crystal & theory & work of separation W$_{sep}$ [J m-2] & shortest nearest-neighbour distance across the interface [Å] & ΔΦ (Ti relative to NbN) [eV] \\
\hline
Ti (0001) [P6$_3$/mmc]/NbN (10$\bar{1}$1) [P$\bar{6}$m2] stack & r2SCAN+rVV10 & 4.17 & 2.20 & 1.05 \\